## InFeF₆ [P3̄1c]
r2SCAN+U shifted to the HSE06 gap results
refractive index at 589 nm (across c): 1.54
refractive index at 589 nm (along c): 1.56

## TcPuF₇ [P2₁]
r2SCAN shifted to the HSE06 gap results
refractive index at 589 nm (nearly perpendicular to the ab plane): 1.87
refractive index at 589 nm (along b): 2.04
refractive index at 589 nm (at 7° from a): 2.10

## ordered InSe₀.₇₅S₀.₂₅ [Pmn2₁]
r2SCAN+rVV10 shifted to the HSE06 gap results
refractive index at 589 nm (along a): 3.57
refractive index at 589 nm (along b): 3.25
refractive index at 589 nm (along c): 2.96

## Pb₃CaCl₄F₄ [P4mm]
r2SCAN shifted to the HSE06 gap + spin-orbit coupling results
refractive index at 589 nm (across c): 2.12
refractive index at 589 nm (along c): 2.02

## Tl4CePu3S8 [R-3m]
r2SCAN+rVV10 shifted to the HSE06 gap results
refractive index at 589 nm (across c): 2.68
refractive index at 589 nm (along c): 2.48

## RhTlCl₆ [C2]
r2SCAN+rVV10 shifted to the HSE06 gap results
refractive index at 589 nm (perpendicular to the ab plane): 2.14
refractive index at 589 nm (along b): 2.36
refractive index at 589 nm (along a): 2.37

## Ag₂Te₄O₁₁ [P1̄]
r2SCAN shifted to the HSE06 gap results
refractive index at 589 nm (at 22° from c): 2.26
refractive index at 589 nm (at 21° from b): 2.30
refractive index at 589 nm (at 13° from a): 2.38

## Rb3Sc3US8 [R-3m]
r2SCAN+rVV10 shifted to the HSE06 gap results
refractive index at 589 nm (across c): 2.39
refractive index at 589 nm (along c): 2.13